First-principles data

Formula & Symmetry & Theory & Result \\
\hline
GeSbO3(AsO4) & #2 & r²SCAN+rVV10 & ρ 4.49 g/cm3; atomisation energy per atom 4.52 eV per atom \\
Cd2Si2SbAs3 & #7 & r²SCAN+rVV10 & elastic shear modulus 31 GPa; Young modulus 81 GPa \\
Cu2RhSiS4 & #121 & HSE & magnetic moment 0.0 μB/atom \\
GaAl3N4 & #8 & r²SCAN & ρ 4.03 g/cm3; signed distance to the hull of all other phases (positive above) 5 meV per atom; atomisation energy per atom 5.48 eV per atom \\